With r2SCAN meta-GGA, we obtain for a dilute Ag solute in Ga2Ti5N3 [R-3m, #166] a ΔH_sol(Ag) of 0.65 eV, an E_sol(Ag) at the solubility limit of 0.65 eV and a volume change per Ag solute atom of 3.2 Å³.
Calculations on a dilute Ag solute in α-molybdenum digermanide with DFT (PBEsol) yield a ΔH_sol(Ag) of 2.01 eV, an E_sol(Ag) at the solubility limit of 2.01 eV and a volume change per Ag solute atom of 7.1 Å³.